Task: estimate the DFT (r2SCAN) result for Re diffusion along the Σ7 (21-30)[0001] symmetric tilt grain boundary in hcp Ru (remark: this method missed its lab check).
Answer: Em of the substitutional Re–Ru vacancy pair along [0001] 1.71 eV, Em of the substitutional Re–Ru vacancy pair along [4-510] 2.36 eV and migration activation energy Em of interstitial(cy) Re parallel to [0001] 1.11 eV